DFT results

When a Hf atom (bonded to 5 O at 1.96 to 2.17 Å; 1.9 Å from the defect's centre; 1.7 Å into the monoclinic HfO2 from the interface) at an O vacancy (charge +1; spin moment 1 μB; 0.8 Å into the monoclinic HfO2 from the interface) in a stack of monoclinic HfO2(001) on amorphous SiO2 is calculated with PBEsol ΔSCF on HSE06 geometries (remark: atoms' shifts narrowly missed their lab check; one small model of the interface; the mean of any spin-split line; the frozen core made Hf's shifts 21% too large in test molecules), the E_B(Hf 4f, with defect) − E_B(Hf 4f, same atom without defect) is 0.61 eV.